First-principles data

Task: estimate the PET-OMAD-S (machine-learned potential) result for ordered In0.4Ga0.4Al0.2P (No. 160).
Answer: volume 22.3 Å³ per atom

Task: estimate the GFN1-xTB (tight binding) result for In2AlGaN4 (Pm).
Answer: volume 14.7 Å³ per atom